Calculated properties

When a neutral Ni vacancy (4-fold site) in Y2Ni3IrGe4 [P-4m2] (30-atom cell, from the pure elements) is calculated with SevenNet-0 (machine-learned potential), the formation energy is 1.01 eV.
When the (010) surface of LiSnBr3 [P21/m] (4.3 Å film) is calculated with HSE, the electron affinity χ is 2.68 eV.
When a free-standing 2D crystal of ordered MoS0.5SeTe0.5 is calculated with HSE (remark: doubtful), the E_vac − E_VBM is 5.74 eV.
When a (101)-oriented Al5CuRh4 surface [P4/mmm, tetragonal] (11.6 Å thick layer) is calculated with HISS, the electron work function is 3.73 eV.
We ran SevenNet-0 (machine-learned potential) on Zn6PdSc2 [C2/m, monoclinic] (remark: doubtful: it relaxed to a cell whose proportions differ from the given one's by over 8%) and found that its bulk modulus is 82 GPa.
We ran r2SCAN+SOC on a (100)-oriented In2PdIrBa surface [P4/nmm, tetragonal] (4.7 Å thick layer) and found that its electron work function is 2.77 eV.
We ran r²SCAN on a neutral vacant phosphorus site (VP) (site 4 of 6) in Ga4InBP6 [P1, triclinic] (periodic cell with 24 atoms) and found that its theoretical HOMO-LUMO gap is 0.000 eV.
When a cobalt-for-silver substitution (CoAg) (site 1 of 3) in InAg4Y3S8 [C2/m, monoclinic] (site fraction 1/8) is calculated with SevenNet-0 (machine-learned potential), the energy of substitution is 2.31 eV.
We ran r²SCAN on a cobalt-for-iridium substitution (CoIr) in IrSc6Te2 [P31m, trigonal] (site fraction 1/6) and found that its N(E) within ~0.4 eV of EF is 0.967 states/eV per atom.
We ran HSE on a sheet of AlGeTe3 [Cmc21] (1 layer) and found that its theoretical bandgap is 0.00 eV.
We ran HSE on a silicon-for-phosphorus substitution (SiP) (next to 1 Al and 3 Ga) in ordered Ga3.5Al0.5N3P [Cm, monoclinic] (site fraction 1/4) (remark: doubtful) and found that its energy of substitution is 2.27 eV.
When ordered Mg1.75Cd0.25Si [P-43m, cubic] is calculated with r²SCAN, the ρ_calc is 2.585 g cm⁻³, the average nearest-neighbor distance is 2.733 Å, the lattice parameter along the a axis is 6.331 Å, the average distance between Mg and its 4 nearest neighbours is 2.738 Å and the average distance between Cd and its 4 nearest neighbours is 2.767 Å.
We ran r²SCAN on a (001)-oriented ordered Zr0.2Ti0.8 surface [I4/m, tetragonal] (8.3 Å thick layer) and found that its average nearest-neighbor distance is 2.769 Å, its z_max − z_min of the slab's atomic positions is 6.406 Å and its minimum atomic pair distance r_min is 2.737 Å.
When neutral antisite iridium on the gallium sublattice (IrGa) (10-fold site) in Ga4Ir2Sc [R-3m, rhombohedral] (periodic cell with 49 atoms) is calculated with vdW-DF2, the N(E) within ~0.4 eV of EF is 0.462 states/eV per atom.
When AlMo4GeC2 [Amm2, orthorhombic] is calculated with r²SCAN, the mean atomic volume is 13.3 Å3/atom.
When a neutral vacant oxygen site (VO) (site 2 of 4) in Ti2NbSr3O9 [Cmmm, orthorhombic] (periodic cell with 30 atoms) is calculated with GGA-PBEsol, the N(E) within ~0.4 eV of EF is 0.308 states/eV per atom.